TiAs (P-6m2) (-2% biaxial strain in the (0001) plane) was studied in AM05, where its DOS within ~0.2 eV of EF equals 1.020 states/eV per atom, its average band velocity magnitude at EF equals 2.392 10⁵ m/s, its electron spin polarization in an energy window around EF equals -21.81 %, its largest single-site spin moment (m_max) equals 0.436 μB, its strain-induced change in total energy equals 6.480 meV atom⁻¹ and its average in-plane stress (tensile positive) equals -2.861 GPa. Ti4NiAu (P4/mmm, no. 123) was studied in vdW-DF3-opt2, where its DOS within ~0.2 eV of EF equals 0.688 states/eV per atom. Within r2SCAN+D3(BJ), V2TiS5Te (P3m1, no. 156) is found to have a DOS within ~0.2 eV of EF of 0.341 states/eV per atom, an electron spin polarization in an energy window around EF of 5.10 % and a largest single-site spin moment (m_max) of 1.098 μB. Y3Rh2Ag (P4/mmm, no. 123) (using the Sc3Rh2Ag cell parameters) was studied in r2SCAN+rVV10, where its DOS within ~0.2 eV of EF equals 0.517 states/eV per atom. Cu5Si (P-62m, no. 189) (uniaxial [11-20] strain of -2%) was studied in HISS, where its DOS within ~0.2 eV of EF equals 0.209 states/eV per atom, its strain-induced change in total energy equals 0.296 meV atom⁻¹ and its uniaxial normal stress (compression negative) equals -0.025 GPa. Ru2CuAl (P4/mmm, no. 123) was studied in AM05, where its DOS within ~0.2 eV of EF equals 0.815 states/eV per atom. W3TiN4 (P3m1, no. 156) was studied in DFT-PBEsol, where its DOS within ~0.2 eV of EF equals 0.486 states/eV per atom. Within BEEF-vdW, YAuSi (P63mc) is found to have a DOS within ~0.2 eV of EF of 0.487 states/eV per atom.